Simulation summary

Ni7Ge2Si2 in P3m1 was studied in AM05, where its mean density of states in a window of roughly ±0.4 eV centred on E_F equals 0.518 states/eV per atom. PtGe2 in Cmce (fixed NiGe2 cell) was studied in DFT-PBEsol, where its mean density of states in a window of roughly ±0.4 eV centred on E_F equals 0.279 states/eV per atom. VS in Cmcm was studied in DFT-PBE, where its mean density of states in a window of roughly ±0.4 eV centred on E_F equals 0.749 states/eV per atom. Within DFT-PBE, In5GaSb6 in C2/m ([010]–[001] shear strain: +2.4%) (remark: doubtful) is found to have a mean density of states in a window of roughly ±0.4 eV centred on E_F of 0.552 states/eV per atom. Within DFT (r2SCAN), ZrTi3N4 in Cmmm (under uniaxial strain of +3% in the [100] direction) is found to have a mean density of states in a window of roughly ±0.4 eV centred on E_F of 0.398 states/eV per atom, an energy difference ΔE with respect to the unstrained lattice of 11.37 meV per atom and a tension-positive uniaxial stress of 11.88 GPa. Within DFT (LDA), ScBN2 in Amm2 is found to have a mean density of states in a window of roughly ±0.4 eV centred on E_F of 0.192 states/eV per atom. Hf3TiAl2C2 in P-3m1 ((0001)-plane biaxial strain: +0.75%) was studied in DFT-PBEsol, where its mean density of states in a window of roughly ±0.4 eV centred on E_F equals 0.341 states/eV per atom, its energy difference ΔE with respect to the unstrained lattice equals 1.808 meV per atom and its average in-plane stress (σ_xx + σ_yy)/2 (tensile > 0) equals 2.495 GPa. Within GFN1-xTB (tight binding), W2MoReS8 in P-6m2 (at 1 GPa) (remark: doubtful: it relaxed to a cell whose proportions differ from the given one's by over 8%) is found to have a mean density of states in a window of roughly ±0.4 eV centred on E_F of 0.239 states/eV per atom.